Computed values

According to MVS, RuMnBr6 in C2/m (-2.4% biaxial strain in the (010) plane) has a DOS within ~0.2 eV of EF of 0.393 states/eV per atom, a spin polarization around the Fermi energy of -27.36 % and a maximum local spin moment of 4.380 Bohr magnetons.
At the DFT (PBEsol) level, Cs2GeF6 in Fm-3m shows a lowest Γ-point phonon frequency excluding acoustic modes (imaginary reported as negative) of 61.02 cm-1, a mean electronic dielectric constant ε∞ of 2.114, a zero-frequency electronic refractive index (directional average) of 1.454 and a linear birefringence (e-ray index minus o-ray index) of 0.000.
At the DFT (LDA) level, AsS2 in P-3m1 shows an atomic volume of 19 Å³ per atom.
According to PBEsol+DMFT, CrSn2 in P6222 (+0.75% biaxial strain in the (0001) plane) has a largest persistent d-electron local moment in the paramagnet of 3.394 Bohr magnetons and a largest equal-time local magnetic moment of any d shell of 3.675 Bohr magnetons.
According to DFT (LDA), Kr in Fm-3m has an electron band mass of 0.40 m_0. As measured, Kr (solid, Fm-3m) has an electron mass of 0.5 m_e (from Wannier series of methyl iodide impurity, impurity absorption spectra).
At the DFT (r2SCAN) level, Ni2Co4Al3 in P-3m1 shows a density ρ of 6.926 g/cc, a nearest-neighbor distance averaged over all atoms of 2.377 Å, an a-axis length of 4.054 Å, a unit-cell edge length c of 7.312 Å and an average distance from the Ni site to its 14 nearest neighbors of 2.628 Å.
At the LAK level, ZrSn2HfS8 in C2/m (remark: doubtful: it includes the strain energy of another functional's geometry) shows an E_f of -1.1 eV per atom.
According to DFT (r2SCAN), Ga8Si3GeO4 in C2 (-1.5% biaxial strain in the (100) plane) has a DOS within ~0.4 eV of EF of 0.073 states/eV per atom, a ΔE vs. the undeformed cell of 4.393 meV per atom and a mean biaxial stress (tension positive) of -2.812 GPa.